We ran HSE06 on r2SCAN geometries on an O atom (bonded to 4 In at 2.13 to 2.35 Å) in a-InGaZnO4 model prepared by cooling at 270 K/ps (sample 6, generated by quenching, no defect introduced) (remark: such values missed their lab check; a learned potential made the glass) and found that its electric quadrupole coupling constant C_Q of the O-17 nucleus is -2.29 MHz.